Calculated properties

formula & symmetry & system & method & remark & result \\
\hline
cubic intermetallic MnCoSn2 & #225 & - & MACE-MPA-0 (machine-learned potential) & not the ground state & cell volume per atom 18 Å3/atom \\
rhombohedral Al2CS(11-20) slab & #160 & 8.7 Å film & PBEsol+D3(BJ) & - & CBM depth below vacuum 4.1 eV \\
orthorhombic Ag3LiS2 (silver lithium sulfide) & #72 & - & LAK & - & computed E_gap 1.9 eV \\
rhombohedral Ba2SrPt3Sb3 (barium strontium platinum antimonide) & #155 & Bi incorporated on the Sb sublattice (Bi_{Sb}), 1 in 12 & DFT (r2SCAN) & - & density of states N(E) averaged over approximately EF ± 0.4 eV 0.518 states/eV per atom \\
cubic intermetallic BeAlCo2 & #225 & - & PBE+rVV10L & doubtful & density of states N(E) averaged over approximately EF ± 0.4 eV 0.545 states/eV per atom \\
RuCoGeSi & P21 & (001) surface, 14.1 Å film & DFT (PBEsol) & - & net spin moment 0.2 Bohr magnetons per atom \\
trigonal ordered Mg0.5Zn0.5Se & #156 & neutral Mg interstitial (Mg_{i}), 36-atom cell, from the pure elements & DFT (PBE) & - & formation energy E_f 2.3 eV \\
trigonal Sc2InGaO6 (scandium indium gallium oxide) & #164 & (10-10) slab, 11.7 Å film & DFT (PBE) & - & CBM depth below vacuum 3.2 eV \\
Ag5Hg & P3m1 & - & PBE+D3 & - & density of states N(E) averaged over approximately EF ± 0.4 eV 0.268 states/eV per atom \\
rhombohedral MgO (magnesium monoxide) & #166 & N incorporated on the O sublattice (N_{O}), under -2.4% of biaxial strain in the (111) plane, 1 in 16 & DFT (PBE) & - & net magnetic moment of the simulation cell (spin only) 1 μB; largest atomic spin magnetic moment 0.445 μB \\
rhombohedral intermetallic Ta3WMo3 & #160 & neutral Ta monovacancy (V_{Ta}) (site 3 of 3), 28-atom cell, from the pure elements & DFT (PBEsol) & - & formation energy E_f 4.8 eV \\
ZrSn2S6 & - & sheet & HSE03 & - & CBM depth below vacuum 5.5 eV \\